DFT results

Calculations on monoclinic MnO(PO₄) (space group C2/c, no. 15) with r2SCAN+U shifted to the HSE06 gap yield a theoretical optical absorption onset relative to E_g of 0.07 eV, an energy at which direct absorption first reaches 10 per micrometre of 3.45 eV, a direct absorption coefficient at 589 nm of 0.00 per μm and an ideal solar cell efficiency for a 0.5 μm thick absorber with direct absorption only of 16.1 %.
With r2SCAN shifted to the HSE06 gap, we obtain for tetragonal Cs₂AgSrF₆ (space group I4/mmm, no. 139) a theoretical optical absorption onset relative to E_g of 0.03 eV, an energy at which direct absorption first reaches 10 per micrometre of 3.05 eV, a direct absorption coefficient at 589 nm of 0.00 per μm and an ideal solar cell efficiency for a 0.5 μm thick absorber with direct absorption only of 3.1 %.
With r2SCAN+rVV10 shifted to the HSE06 gap, we obtain for CuZn2SbSe4 (space group I-42m) a theoretical optical absorption onset relative to E_g of 0.73 eV, an energy at which direct absorption first reaches 10 per micrometre of 1.77 eV, a direct absorption coefficient at 589 nm of 36 per μm and an ideal solar cell efficiency for a 0.5 μm thick absorber with direct absorption only of 13.9 %.
Calculations on K2MgZr2S6 (space group C2/m) with r2SCAN+rVV10 shifted to the HSE06 gap yield a theoretical optical absorption onset relative to E_g of 0.63 eV, an energy at which direct absorption first reaches 10 per micrometre of 3.21 eV, a direct absorption coefficient at 589 nm of 0.00 per μm and an ideal solar cell efficiency for a 0.5 μm thick absorber with direct absorption only of 2.9 %.
Calculations on triclinic BaAg₂GeSeS₃ (space group P1, no. 1) with r2SCAN+rVV10 shifted to the HSE06 gap yield a theoretical optical absorption onset relative to E_g of 1.31 eV, an energy at which direct absorption first reaches 10 per micrometre of 3.36 eV, a direct absorption coefficient at 589 nm of 0.21 per μm and an ideal solar cell efficiency for a 0.5 μm thick absorber with direct absorption only of 8.1 %.
With r2SCAN+rVV10 shifted to the HSE06 gap, we obtain for orthorhombic Ba₃GaSb₃ (space group Pnma, no. 62) a theoretical optical absorption onset relative to E_g of 0.24 eV, an energy at which direct absorption first reaches 10 per micrometre of 1.66 eV, a direct absorption coefficient at 589 nm of 22 per μm and an ideal solar cell efficiency for a 0.5 μm thick absorber with direct absorption only of 22.8 %.
Calculations on monoclinic TlOH (space group P2₁, no. 4) with r2SCAN+rVV10 shifted to the HSE06 gap yield a theoretical optical absorption onset relative to E_g of 1.15 eV, an energy at which direct absorption first reaches 10 per micrometre of 3.02 eV, a direct absorption coefficient at 589 nm of 0.00 per μm and an ideal solar cell efficiency for a 0.5 μm thick absorber with direct absorption only of 2.6 %.
With r2SCAN shifted to the HSE06 gap, we obtain for 2H delafossite AgInO₂ a theoretical optical absorption onset relative to E_g of 1.85 eV, an energy at which direct absorption first reaches 10 per micrometre of 4.45 eV, a direct absorption coefficient at 589 nm of 0.00 per μm and an ideal solar cell efficiency for a 0.5 μm thick absorber with direct absorption only of 1.3 %.
Calculations on MnCrCl6 (space group C2) with r2SCAN+U+rVV10 shifted to the HSE06 gap yield a theoretical optical absorption onset relative to E_g of 0.11 eV, an energy at which direct absorption first reaches 10 per micrometre of 2.38 eV, a direct absorption coefficient at 589 nm of 0.33 per μm and an ideal solar cell efficiency for a 0.5 μm thick absorber with direct absorption only of 18.4 %.
Calculations on orthorhombic BaAu₂Te₂ (space group Pnma, no. 62) with r2SCAN+rVV10 shifted to the HSE06 gap yield a theoretical optical absorption onset relative to E_g of 0.09 eV, an energy at which direct absorption first reaches 10 per micrometre of 1.73 eV, a direct absorption coefficient at 589 nm of 17 per μm and an ideal solar cell efficiency for a 0.5 μm thick absorber with direct absorption only of 26.1 %.
With r2SCAN shifted to the HSE06 gap, we obtain for Li4FePo3O12 (space group P2) a theoretical optical absorption onset relative to E_g of 0.15 eV, an energy at which direct absorption first reaches 10 per micrometre of 1.23 eV, a direct absorption coefficient at 589 nm of 14 per μm and an ideal solar cell efficiency for a 0.5 μm thick absorber with direct absorption only of 22.2 %.
Calculations on monoclinic K₂WBr₄Cl₂ (space group C2/m, no. 12) with r2SCAN+U+rVV10 shifted to the HSE06 gap yield a theoretical optical absorption onset relative to E_g of 0.29 eV, an energy at which direct absorption first reaches 10 per micrometre of 3.42 eV, a direct absorption coefficient at 589 nm of 0.11 per μm and an ideal solar cell efficiency for a 0.5 μm thick absorber with direct absorption only of 13.3 %.